crystal  space group  case  theory  remark  result
ThBi3  Pm-3m  -  r²SCAN+rVV10  -  atomic volume 29.9 A^3/atom
InNb2C MAX phase  -  -  GGA-PBEsol  -  bulk resistivity at room temperature 20.2 μΩ cm
monoclinic Cs3BN2  C2/c, no. 15  -  r²SCAN+rVV10  -  ρ_calc 4.90 g/cc; decomposition energy (negative if stable) 11 meV per atom; cohesive energy (E_coh) 3.61 eV/atom
cubic AlLiK2F6  Fm-3m, no. 225  -  r²SCAN+rVV10  -  minimum optical phonon frequency at q = 0 130 1/cm; maximum phonon frequency ω_max at Γ (with NAC) 661 1/cm
NaHTe  R3m  -  rev-vdW-DF2  -  formation enthalpy -0.36 eV/atom
orthorhombic Pt3NiS4  Cmmm, no. 65  -  HSE  -  calculated energy gap 1.36 eV
rhombohedral Tl3AsS3  R3m, no. 160  -  HSE  -  calculated direct gap Eg^dir 1.50 eV
tetragonal RhY2H2  I4/mmm, no. 139  compare: mixture  BEEF-vdW against the same mixture  -  BEEF-vdW energy relative to the mixture of competing phases 42 meV per atom
tetragonal GaMgBa  P4/nmm, no. 129  -  GGA-PBEsol  -  ωp,min over all directions 1.19 eV; largest principal plasma frequency 3.62 eV; root-mean-square Fermi speed ⟨v_F²⟩^(1/2) 3.42 10⁵ m/s; ρλ product 20.1 10⁻¹⁶ Ω m²; ρλ figure of merit along the optimum axis 14.5 10⁻¹⁶ Ω m²; ρλ along the worst axis 94.4 10⁻¹⁶ Ω m²
LiSi8  P-43m  -  r²SCAN  -  atomic volume 18.4 A^3/atom
Hg2AlPSe2  Imm2  -  a calculation of effective masses (r²SCAN on HSE06's structure, without spin-orbit coupling)  -  mh* along the lightest direction 0.13 m_e; mh* along the heaviest direction 2.57 m_e; VB1–VB2 splitting at the VBM 0.28 eV; minimum energy separation to the next conduction band for states near the CBM 2.20 eV; minimum VB1–VB2 splitting over states near the VBM 0.20 eV; mean m* of the heavier charge carrier (r²SCAN) 0.31 m_e
In2SiS4  I222  -  HSE  -  calculated energy gap 2.45 eV
hexagonal IrRu  P-6m2, no. 187  -  r²SCAN  -  net magnetization 0.00 μ_B/atom
K3HTe  Pm-3m  -  r²SCAN  -  formation enthalpy -0.87 eV/atom
orthorhombic CuLuPbSe2S  Cmcm, no. 63  -  an optimally tuned hybrid (PBE-based)  -  tuned percentage of short-range HF exchange 29.7 %; spatial spread of the Wannier orbital on which the hybrid functional is tuned 3.48 Å²
tetragonal double perovskite GaSr2SbO6  -  -  r²SCAN  with a line 83% as strong at 249 cm⁻¹  position of the strongest IR band 656 1/cm
La2C2H  C2/c  -  r²SCAN  -  ρ_calc 5.28 g/cc; decomposition energy (negative if stable) -19 meV per atom; cohesive energy (E_coh) 5.55 eV/atom; N(EF) 0.32 per eV per atom
monoclinic Sn2InCl5  C2/m, no. 12  -  r²SCAN+rVV10  -  calculated energy gap 2.12 eV
triclinic HgSbS3  P-1, no. 2  -  r²SCAN  -  ε_inf 9.34
orthorhombic W2VKO9  Cmm2, no. 35  -  r²SCAN, of the electrons alone, at long wavelengths  -  refractive index n 2.257; birefringence magnitude 0.481
orthorhombic PtF4  Fdd2, no. 43  -  r²SCAN  -  net magnetization 0.00 μ_B/atom
orthorhombic Ir2MgLi  Imm2, no. 44  -  r²SCAN with spin-orbit coupling  -  Fermi-surface-averaged spin splitting in r²SCAN 37 meV
tetragonal SnBeK2S4  I-42m, no. 121  -  at 0 K, r²SCAN+rVV10  -  maximum rij^S 3.44 pm/V; maximum clamped electro-optic figure of merit n³r 30.7 pm/V; maximum clamped electro-optic figure of merit n³r/ε (ε along the field) 4.01 pm/V
rhombohedral Sn2SeBr2  R-3m, no. 166  -  HSE  -  calculated energy gap 1.21 eV